Computed values

## rutile-phase TiO2, (111) film strained 50% of the way to the lattice of IrO2, space group C2/m, the ideal rutile cell's axes a ≤ b
PBEsol on r2SCAN+rVV10 geometries results
remark: not checked against measurements; its symmetry isn't settled
mean Z*aa(Ti): 6.24 e
mean titanium dynamical effective charge along the b axis: 6.24 e
average dynamical effective charge of titanium in the c direction: 7.55 e
mean Z*aa(O): -3.12 e
mean oxygen dynamical effective charge along the b axis: -3.12 e
average dynamical effective charge of oxygen in the c direction: -3.77 e

## freestanding (011)-oriented ZrO2 thin film 8 cation layers thick, cut from the ferroelectric orthorhombic Pca2_1 phase, polar axis c, with 1 × (O replaced by 2 Cl) on each face per 38 Å² cell, faces named by its polarization as cut
r2SCAN+rVV10 results
remark: not checked against measurements; the film left that phase as it relaxed, and what it became depends on the search
mean bond length of Cl bound to 1 cation (at the polarization's negative face): 2.38 Å
mean Bader charge of Cl bound to 1 cation (at the polarization's negative face): -0.64 e
average bond length of 2-fold coordinated Cl at the negative polar surface: 2.72 angstrom
⟨q_Bader⟩ of Cl bound to 2 cations at the P− face: -0.71 e
average bond length of 3-fold coordinated O at the negative polar surface: 2.09 angstrom
⟨q_Bader⟩ of O bound to 3 cations at the P− face: -1.29 e